DFT results

NbW₂Si₆ [C2/m, no. 12] by MACE-MPA-0 (machine-learned potential) -> ΔHf -0.41 eV per atom
cadmium dichloride [R3̄m, no. 166], two-dimensional crystal, 2 monolayers by PBE+D3 -> ionization potential 8.01 eV
MoRu [P6̄m2, no. 187] by PET-OMat-S (machine-learned potential) -> ΔHf 0.07 eV per atom
NaMgAs [P4/nmm] by AM05 -> calculated maximum gap around the Fermi energy 1.040 eV, calculated gap between the highest occupied and lowest unoccupied levels 1.040 eV
TiCo [Pm3̄m, no. 221], (110) slab, 12.5 Å thick layer by optB88-vdW (remark: doubtful: it includes the strain energy of another functional's geometry) -> surface energy γ 1.90 J/m2
α-quartz germanium oxide, (0001) slab, 9.6 Å thick layer by r2SCAN meta-GGA -> calculated energy band gap 3.92 eV; vs lab value: bulk GeO2 (hexagonal, quartz type, P3121): band gap = 6.6 eV
Ni₃Sn₂Sb₂ [C2/m, no. 12], (001) slab, 5.0 Å thick layer by DFT-LDA -> average nearest-neighbor distance 2.534 Å, film thickness measured between the outermost atomic centers 3.421 Å, minimum interatomic distance 2.523 Å
tetragonal lanthanum oxide chloride, (100) slab, 6.1 Å thick layer by DFT (PBEsol) -> ionization potential 5.38 eV
NbW [Cmmm, no. 65], (010) slab, 6.7 Å thick layer by r2SCAN meta-GGA -> electron work function 4.78 eV
rubidium bromide [Pm3̄m, no. 221], (110) slab, 5.6 Å thick layer by HSE06@PBE -> E_vac − E_CBM 1.23 eV
SnPtS₂Se₂ [C2/m, no. 12], two-dimensional crystal, layer number N = 1 by vdW-DF2 -> cleavage energy 0.33 J/m2
HfTi₂N₃ [Immm, no. 71], (001) slab, 13.9 Å thick layer by DFT (PBE) -> surface energy γ 2.60 J/m2
NbSSe [P6̄m2, no. 187], Mo_Nb (next to 6 S), 1/8 substitution by PBE+D3(BJ) -> substitution energy 0.66 eV
C [Fd-3m], (111) surface, 22.6 Å film, hydrogen-capped by HSE06@PBE -> ionization potential 3.91 eV
CoNiSi₂, film, in (110) orientation,, ~9 Å thick ({110} of the parent tetragonal lattice), outermost Co replaced by Fe by DFT (PBE) -> electron work function 4.82 eV
Mn₃Sn [P6₃/mmc, no. 194], (0001) slab, 8.5 Å thick layer by DFT (PBEsol) -> electron work function 4.51 eV
ThCr2Si2-type BaRu₂As₂, (101) slab, 11.8 Å thick layer by DFT-LDA (remark: doubtful: it includes the strain energy of another functional's geometry) -> surface energy γ 1.54 J/m2
Mg₂ZnO₃ [P2/m, no. 10], In_Zn, In doping level: 12.5% by DFT-LDA -> a 5.170 Å, b-axis lattice constant 2.987 Å, cell parameter along the c axis 7.315 Å, mean dopant-site bond length (CN = 6) 2.175 Å, volumetric strain based on volume per atom 2.819 %
In₃GaSe₄ [Cm, no. 8], two-dimensional crystal, layer number N = 1 by PBE+D3(BJ) -> average nearest-neighbor distance 2.588 Å, z_max − z_min of the atomic positions 5.372 Å, a 3.957 Å, b-axis lattice constant 6.867 Å
CsRbLi4I6 [C2/m] by DFT (PBE) -> hole effective mass mh* harmonically averaged over directions 0.766 m_0, frequency of the highest optical mode at Γ in the computed cell 283.6 cm^-1
C40 CrSi2 [P6222], (0001) surface, 10.6 Å film by PET-OMat-S (machine-learned potential) -> surface energy γ 1.64 J/m2
LiAlS2 [R3m], Sn substituting for Al, 1 in 7 by DFT (PBEsol) -> substitution energy 2.14 eV
BaFe₂P₂ [I4/mmm, no. 139], (100) slab, 7.6 Å thick layer by DFT (PBEsol) (remark: doubtful) -> D(E) averaged from about 0.2 eV below to about 0.2 eV above EF 1.254 states/eV per atom
Ti₂GaSeS₂ [C2, no. 5] by DFT (PBEsol) -> volume 16.2 Å3/atom